PBE gives an As substitutional on S in wurtzite CdS (No. 186) (-0.8% equibiaxial strain parallel to (0001), As doping level 5.56%) a total magnetic moment per cell of 1 μ_B and a largest atomic spin magnetic moment of 0.225 μ_B. BLYP gives P substituting for C in 2H-SiC (P63mc) (1 in 24) (remark: doubtful) a total magnetic moment per cell of 0.008 μ_B and a largest atomic spin magnetic moment of 0.000 μ_B. PBE gives N substituting for O (site 3 of 3) in Ta2O5 (Pmmn) (5% N) (remark: doubtful) a total magnetic moment per cell of 1 μ_B and a largest atomic spin magnetic moment of 0.672 μ_B. HSE06 predicts that P substituting for Se (next to 3 W) in WMoSe2Te2 (P3m1) (12.5% P) (remark: doubtful) has a total magnetic moment per cell of 0.500 μ_B and a largest atomic spin magnetic moment of 0.092 μ_B.